clean GaAs(110), Sn atom (bonded to 3 N, and to As of the surface) of intact adsorbed Sn(NMe2)4, coverage 0.74 per nm² by r²SCAN ΔSCF on r²SCAN+rVV10 geometries (remark: its lab check passed, but had no case like this; partly dissociated, with a bond stretched by over 18%; its calibration, in a metal, may not carry over) → core-level Sn 3d5/2 binding energy (from the vacuum level of the adsorbate-free surface, calibrated to one measured line) 491.03 eV
bare monoclinic HfO2(-111), Sn atom (in C6H18N3Sn; bonded to 3 N, and to 2 O of the surface) of the adsorbed product of the step Sn(NMe2)4 → Sn(NMe2)3* + NMe2*, coverage 0.76 per nm² by HSE06 ΔSCF on r²SCAN+rVV10 geometries (remark: its lab check passed, but had no case like this; its calibration, in a metal, may not carry over; the product may have lower forms) → core-level Sn 3d5/2 binding energy (from the vacuum level of the adsorbate-free surface, calibrated to one measured line) 492.25 eV